1. Cs3BrI2 (Cmmm): PBE hole mass (harmonic mean over directions) 0.901 m_e
2. Rb2Al2As2O7 (Imm2): PBEsol (remark: doubtful) hole mass (harmonic mean over directions) 2.305 m_e
3. InAlO3 (R32): PBEsol (remark: doubtful) hole mass (harmonic mean over directions) 1.803 m_e
4. Mo2S3Se (Pm), nanosheet, 2-layer slab: r2SCAN+D3(BJ) hole mass (harmonic mean over directions) 1.188 m_e
5. Ga3Al3As3Sb2P (P31m): PBEsol hole mass (harmonic mean over directions) 0.179 m_e, shear modulus (Hill average) 37.35 GPa, Young's modulus (Hill average) 94.40 GPa, highest zone-centre vibration of the computed cell 389.2 cm⁻¹, energy of mixing from GaAlAsSb and GaAlAsP in the P3m1 structure -6.770 meV/atom, Poisson's ratio (Hill average) 0.264
6. YInSc4Al4N10 (P-1): mBJ hole mass (harmonic mean over directions) 0.517 m_e
7. CsGaTeS (Cc): PBE hole mass (harmonic mean over directions) 1.595 m_e
8. Mg3ZnSi4N8 (R-3m): PBE (remark: doubtful) hole mass (harmonic mean over directions) 0.969 m_e
9. CdCl2 (R-3m), sheet, 2 layers: SCAN (remark: doubtful) hole mass (harmonic mean over directions) 1.116 m_e
10. BaTaSbO6 (P312): PBEsol hole mass (harmonic mean over directions) 1.965 m_e, shear modulus (Hill average) 38.52 GPa, Young's modulus (Hill average) 101.4 GPa, elastic constant C11 204.4 GPa, elastic constant C12 106.1 GPa
11. GaAl2PAs2 (I-4m2): PBE hole mass (harmonic mean over directions) 0.212 m_e
12. rock-salt CsF (Fm-3m): rSCAN hole mass (harmonic mean over directions) 1.954 m_e
13. Na2Ag3Cl5 (C2/m): PBEsol (remark: doubtful) hole mass (harmonic mean over directions) 1.107 m_e
14. Zn4Se2STe (Pmm2): GLLB-SC (remark: doubtful) hole mass (harmonic mean over directions) 0.466 m_e
15. HfPtS2Se2 (Pm): rev-vdW-DF2 hole mass (harmonic mean over directions) 0.798 m_e
16. CsRbMnHgF6 (F-43m): PBEsol+U (remark: doubtful) hole mass (harmonic mean over directions) 1.123 m_e